Calculated properties

the aqueous conversion of [Ca(C3H3O4)(H2O)6]⁺ (dodecahedral, singlet, ligand bound by 2 carboxyl O, protonated at carboxyl O) to [Ca(C3H3O4)(H2O)5]⁺ (pentagonal bipyramidal, singlet, ligand bound by 2 carboxyl O, protonated at carboxyl O) (balanced by liquid water; ligand, in any protonation state: malonate) was studied in ωB97M-V/SMD//B3LYP-D4 with no outer waters (remark: not checked against measurements), where its standard free energy change ΔG° at 25 °C equals 7.2 kJ mol⁻¹. the aqueous conversion of [Cr(C3H3O4)(H2O)4]²⁺ (octahedral, quartet, ligand bound by 2 carboxyl O, protonated at carboxyl O) to [Cr(C3H3O4)(H2O)5]²⁺ (octahedral, quartet, ligand bound by 1 carboxyl O, protonated at carboxyl O) (balanced by liquid water; ligand, in any protonation state: malonate) was studied in PBE0-D3(BJ)/SMD//B3LYP-D4 with no outer waters (remark: not checked against measurements), where its standard free energy change ΔG° at 25 °C equals -3.6 kJ mol⁻¹. Within PBE0-D3(BJ)/SMD//B3LYP-D4 with no outer waters, the aqueous conversion of [Fe(C2H3N3)2(H2O)4]²⁺ (octahedral, quintet, ligand bound by 2 ring N, protonated at ring N ×2) to [Fe(C2H3N3)2(H2O)3]²⁺ (trigonal bipyramidal, quintet, ligand bound by 2 ring N, protonated at ring N ×2) (balanced by liquid water; ligand, in any protonation state: 1,2,4-triazole) (remark: not checked against measurements) is found to have a standard free energy change ΔG° at 25 °C of 0.9 kJ mol⁻¹. Within r2SCAN-D4/SMD//B3LYP-D4 with no outer waters, the aqueous conversion of [Ce(P2O7)(H2O)6]⁻ (square antiprismatic, doublet, ligand bound by 2 phosphoryl O) to [Ce(P2O7)(H2O)5]⁻ (dodecahedral, doublet, ligand bound by 3 phosphoryl O) (balanced by liquid water; ligand, in any protonation state: pyrophosphate) (remark: not checked against measurements; Ce's f orbital was held fixed, which can move it by several kJ/mol) is found to have a standard free energy change ΔG° at 25 °C of 12.0 kJ mol⁻¹. the aqueous conversion of [Ge(C4H4O6)(H2O)] (trigonal pyramidal, singlet, ligand bound by 1 alcohol O and 1 carboxyl O, protonated at alcohol O and carboxyl O) to [Ge(C4H4O6)(H2O)2] (seesaw, singlet, ligand bound by 1 alcohol O and 1 carboxyl O, protonated at alcohol O and carboxyl O) (balanced by liquid water; ligand, in any protonation state: L-tartrate) was studied in ωB97M-V/SMD//B3LYP-D4 with 12 explicit outer waters and a learned potential's vibrations (remark: not checked against measurements; unsure by about 10 kJ/mol), where its standard free energy change ΔG° at 25 °C equals 10.0 kJ mol⁻¹. the aqueous conversion of [TiO(C2H3NO2)(OH)2]²⁻ (distorted square pyramidal, singlet, ligand bound by 1 O on N and 1 carbonyl O) to [TiO(C2H4NO2)(OH)3]²⁻ (octahedral, singlet, ligand bound by 1 O on N and 1 carbonyl O, protonated at amide N) (balanced by liquid water; ligand, in any protonation state: acetohydroxamate) was studied in ωB97M-V/SMD//B3LYP-D4 with no outer waters (remark: not checked against measurements), where its standard free energy change ΔG° at 25 °C equals 28.0 kJ mol⁻¹. the aqueous conversion of [Hg(C3H2O4)2(H2O)]²⁻ (distorted seesaw, singlet, ligand bound by 3 carboxyl O) to [Hg(C3H2O4)2(H2O)2]²⁻ (trigonal bipyramidal, singlet, ligand bound by 3 carboxyl O) (balanced by liquid water; ligand, in any protonation state: malonate) was studied in ωB97M-V/SMD//B3LYP-D4 with no outer waters (remark: not checked against measurements), where its standard free energy change ΔG° at 25 °C equals 12.9 kJ mol⁻¹. the aqueous conversion of [Hf(C4H3O5)(OH)(H2O)3] (distorted capped octahedral, singlet, ligand bound by 1 alcohol O and 2 carboxyl O) to [Hf(C4H4O5)(OH)2(H2O)2] (pentagonal bipyramidal, singlet, ligand bound by 1 alcohol OH and 2 carboxyl O, protonated at coordinated alcohol O) (balanced by liquid water; ligand, in any protonation state: L-malate) was studied in PBE0-D3(BJ)/SMD//B3LYP-D4 with no outer waters (remark: not checked against measurements), where its standard free energy change ΔG° at 25 °C equals -4.8 kJ mol⁻¹. the aqueous conversion of [Hf(C2H4NO2)(OH)2(H2O)3]⁺ (pentagonal bipyramidal, singlet, ligand bound by 1 amine N and 1 carboxyl O) to [Hf(C2H5NO2)(OH)3(H2O)2]⁺ (octahedral, singlet, ligand bound by 1 carboxyl O, protonated at amine N) (balanced by liquid water; ligand, in any protonation state: glycinate) was studied in LC-ωPBE-D3(BJ)/SMD//B3LYP-D4 with no outer waters (remark: not checked against measurements), where its standard free energy change ΔG° at 25 °C equals 0.6 kJ mol⁻¹. the aqueous conversion of [Ce(C3H2O4)2(OH)(H2O)2]²⁻ (distorted pentagonal bipyramidal, doublet, ligand bound by 4 carboxyl O) to [Ce(C3H2O4)2(OH)(H2O)3]²⁻ (dodecahedral, doublet, ligand bound by 4 carboxyl O) (balanced by liquid water; ligand, in any protonation state: malonate) was studied in r2SCAN-D4/SMD//B3LYP-D4 with no outer waters (remark: not checked against measurements; Ce's f orbital was held fixed, which can move it by several kJ/mol), where its standard free energy change ΔG° at 25 °C equals 8.9 kJ mol⁻¹. Within PBE0-D3(BJ)/SMD//B3LYP-D4 with no outer waters, the aqueous conversion of [Pt(C3H2O4)(OH)2(H2O)2] (octahedral, singlet, ligand bound by 2 carboxyl O) to [Pt(C3H3O4)(OH)3(H2O)2] (octahedral, singlet, ligand bound by 1 carboxyl O, protonated at carboxyl O) (balanced by liquid water; ligand, in any protonation state: malonate) (remark: not checked against measurements) is found to have a standard free energy change ΔG° at 25 °C of 17.1 kJ mol⁻¹. the aqueous conversion of [VO(SO4)(H2O)4] (distorted octahedral, doublet, ligand bound by 1 sulfuryl O) to [VO(SO4)(H2O)3] (octahedral, doublet, ligand bound by 2 sulfuryl O) (balanced by liquid water; ligand, in any protonation state: sulfate) was studied in PBE0-D3(BJ)/SMD//B3LYP-D4 with no outer waters (remark: not checked against measurements), where its standard free energy change ΔG° at 25 °C equals 1.8 kJ mol⁻¹. Within r2SCAN-D4/SMD//B3LYP-D4 with no outer waters, the aqueous conversion of [Fe(C10H12N2O8)(OH)]²⁻ (distorted pentagonal bipyramidal, sextet, ligand bound by 2 amine N and 4 carboxyl O) to [Fe(C10H12N2O8)(OH)]²⁻ (octahedral, sextet, ligand bound by 2 amine N and 3 carboxyl O) (ligand, in any protonation state: ethylenediaminetetraacetate) (remark: not checked against measurements) is found to have a standard free energy change ΔG° at 25 °C of -3.9 kJ mol⁻¹. the aqueous conversion of [Y(H3SiO4)(OH)(H2O)6]⁺ (square antiprismatic, singlet, ligand bound by 1 O, protonated at O ×3) to [Y(H3SiO4)(OH)(H2O)5]⁺ (capped trigonal prismatic, singlet, ligand bound by 1 O, protonated at O ×3) (balanced by liquid water; ligand, in any protonation state: silicate) was studied in r2SCAN-D4/SMD//B3LYP-D4 with no outer waters (remark: not checked against measurements), where its standard free energy change ΔG° at 25 °C equals 2.1 kJ mol⁻¹. Within PBE0-D3(BJ)/SMD//B3LYP-D4 with no outer waters, the aqueous conversion of [NbO(H3SiO4)2(OH)(H2O)2] (distorted octahedral, singlet, ligand bound by 2 O, protonated at O ×6) to [NbO(H3SiO4)2(OH)(H2O)] (octahedral, singlet, ligand bound by 2 O and 1 OH, protonated at O ×5 and coordinated O) (balanced by liquid water; ligand, in any protonation state: silicate) (remark: not checked against measurements) is found to have a standard free energy change ΔG° at 25 °C of 15.9 kJ mol⁻¹. the aqueous conversion of [Ti(C2H3O2)2(OH)3]⁻ (distorted octahedral, singlet, ligand bound by 3 carboxyl O) to [TiO(C2H3O2)2(OH)(H2O)2]⁻ (octahedral, singlet, ligand bound by 2 carboxyl O) (balanced by liquid water; ligand, in any protonation state: acetate) was studied in r2SCAN-D4/SMD//B3LYP-D4 with no outer waters (remark: not checked against measurements), where its standard free energy change ΔG° at 25 °C equals 17.8 kJ mol⁻¹. the aqueous conversion of [Ca(C2H4O7P2)(H2O)5]²⁻ (pentagonal bipyramidal, singlet, ligand bound by 2 phosphoryl O, protonated at alcohol O) to [Ca(C2H4O7P2)(H2O)4]²⁻ (pentagonal bipyramidal, singlet, ligand bound by 3 phosphoryl O, protonated at alcohol O) (balanced by liquid water; ligand, in any protonation state: 1-hydroxyethane-1,1-diphosphonate) was studied in r2SCAN-D4/SMD//B3LYP-D4 with no outer waters (remark: not checked against measurements), where its standard free energy change ΔG° at 25 °C equals -0.2 kJ mol⁻¹. Within LC-ωPBE-D3(BJ)/SMD//B3LYP-D4 with no outer waters, the aqueous conversion of [Zr(C9H6NO)(OH)(H2O)4]²⁺ (distorted pentagonal bipyramidal, singlet, ligand bound by 1 phenolic O and 1 ring N) to [Zr(C9H7NO)(OH)2(H2O)5]²⁺ (dodecahedral, singlet, ligand bound by 1 phenolic O, protonated at ring N) (balanced by liquid water; ligand, in any protonation state: 8-hydroxyquinolinate) (remark: not checked against measurements) is found to have a standard free energy change ΔG° at 25 °C of 27.5 kJ mol⁻¹. the aqueous conversion of [Mn(C2H5O7P2)(OH)(H2O)3]⁻ (octahedral, quintet, ligand bound by 2 phosphoryl O, protonated at alcohol O and phosphoryl O) to [Mn(C2H6O7P2)(OH)2(H2O)2]⁻ (octahedral, quintet, ligand bound by 2 phosphoryl O, protonated at alcohol O and phosphoryl O ×2) (balanced by liquid water; ligand, in any protonation state: 1-hydroxyethane-1,1-diphosphonate) was studied in r2SCAN-D4/SMD//B3LYP-D4 with no outer waters (remark: not checked against measurements), where its standard free energy change ΔG° at 25 °C equals 1.7 kJ mol⁻¹. Within LC-ωPBE-D3(BJ)/SMD//B3LYP-D4 with no outer waters, the aqueous conversion of [Hg(C2O4)2(H2O)2]²⁻ (distorted square pyramidal, singlet, ligand bound by 3 carboxyl O) to [Hg(C2O4)2]²⁻ (tetrahedral, singlet, ligand bound by 4 carboxyl O) (balanced by liquid water; ligand, in any protonation state: oxalate) (remark: not checked against measurements) is found to have a standard free energy change ΔG° at 25 °C of -25.5 kJ mol⁻¹. Within ωB97M-V/SMD//B3LYP-D4 with no outer waters, the aqueous conversion of [Co(C5H7O2)2(H2O)2] (octahedral, quartet, ligand bound by 4 carbonyl O) to [Co(C5H7O2)2] (tetrahedral, quartet, ligand bound by 4 carbonyl O) (balanced by liquid water; ligand, in any protonation state: acetylacetonate) (remark: not checked against measurements) is found to have a standard free energy change ΔG° at 25 °C of 15.0 kJ mol⁻¹. the aqueous conversion of [Cu(C6H5O3)(H2O)4]⁺ (octahedral, doublet, ligand bound by 1 carbonyl O and 1 phenolic O) to [Cu(C6H5O3)(H2O)3]⁺ (square pyramidal, doublet, ligand bound by 1 carbonyl O and 1 phenolic O) (balanced by liquid water; ligand, in any protonation state: maltolate) was studied in r2SCAN-D4/SMD//B3LYP-D4 with no outer waters (remark: not checked against measurements), where its standard free energy change ΔG° at 25 °C equals -3.8 kJ mol⁻¹. the aqueous conversion of [Al(C2H4NO2)(H2O)4]²⁺ (octahedral, singlet, ligand bound by 1 amine N and 1 carboxyl O) to [Al(C2H5NO2)(OH)(H2O)3]²⁺ (trigonal bipyramidal, singlet, ligand bound by 1 carboxyl O, protonated at amine N) (balanced by liquid water; ligand, in any protonation state: glycinate) was studied in PBE0-D3(BJ)/SMD//B3LYP-D4 with no outer waters (remark: not checked against measurements), where its standard free energy change ΔG° at 25 °C equals 19.5 kJ mol⁻¹. Within ωB97M-V/SMD//B3LYP-D4 with 12 explicit outer waters and a learned potential's vibrations, the aqueous conversion of [Hf(C3H4O3)(H2O)6]²⁺ (square antiprismatic, singlet, ligand bound by 1 alcohol O and 1 carboxyl O) to [Hf(C3H5O3)(OH)(H2O)4]²⁺ (pentagonal bipyramidal, singlet, ligand bound by 1 alcohol OH and 1 carboxyl O, protonated at coordinated alcohol O) (balanced by liquid water; ligand, in any protonation state: L-lactate) (remark: not checked against measurements; unsure by about 10 kJ/mol) is found to have a standard free energy change ΔG° at 25 °C of 6.0 kJ mol⁻¹.